First-principles data

Sr2P(10-11) (space group R-3m), 11.2-Å-thick slab; optB88-vdW; density of states within about 0.2 eV of the Fermi level 0.518 states/eV per atom
Sn4TaS5Se5 (space group Cm); MACE-MPA-0 (machine-learned potential) (remark: doubtful: it includes the strain energy of another functional's geometry); energy of formation -0.45 eV per atom